First-principles data

At the ωB97M-V/SMD//B3LYP-D4 level, the first reaction intermediate formed when HCl breaks the Ge-O bond of Ge(OH)-OGeOH (a model cluster for GeO) in water (3 further explicit waters, etchant at 1 mol/L, its parts already together, associative path; at this point: adduct) shows a bond order (Wiberg) of the Ge–O linkage to the departing fragment of 0.80, an intrinsic atomic orbital (IAO) charge on the Ge center of 0.91 e and an IAO charge on the leaving O of -0.91 e.
According to ωB97M-V/SMD//B3LYP-D4, the third intermediate in the aqueous cleavage of the Ge-O bond of Ge(OH)3-OGe(OH)3 (a cluster model of GeO2) by acid hydrolysis with H3O⁺ (6 further explicit waters, etchant at 1 mol/L, associative path; at this point: adduct) has a bond order (Wiberg) of the Ge–O linkage to the departing fragment of 0.31, an intrinsic atomic orbital (IAO) charge on the Ge center of 1.75 e and an IAO charge on the leaving O of -0.80 e.
At the ωB97M-V/SMD//B3LYP-D4 level, the first intermediate in the aqueous cleavage of the Ge-O bond of Ge(OH)3-OGe(OH)3 (a cluster model of GeO2) by acid hydrolysis with H3O⁺ (2 further explicit waters, etchant at 1 mol/L, associative path; at this point: adduct) shows a bond order (Wiberg) of the Ge–O linkage to the departing fragment of 0.71, an intrinsic atomic orbital (IAO) charge on the Ge center of 1.75 e and an IAO charge on the leaving O of -0.93 e.
At the ωB97M-V/SMD//B3LYP-D4 level, the second transition state in the aqueous cleavage of the Ge-O bond of Ge(OH)3-OSiH3 (a cluster model of SiGe's oxide) by F⁻ (6 further explicit waters, etchant at 1 mol/L, associative path; at this point: Ge-O breaks) shows a bond order (Wiberg) of the Ge–O linkage to the departing fragment of 0.10, an intrinsic atomic orbital (IAO) charge on the Ge center of 1.80 e and an IAO charge on the leaving O of -1.04 e.